V_O near the a-SiO2/β-Ga2O3(-201) interface, 1.0 Å deep, β-Ga2O3 side of interface 1
functional: hybrid DFT (HSE06)
remark: one site in one model; shallow levels aren't counted
stable charge with the Fermi level at the VBM of β-Ga2O3: 2 e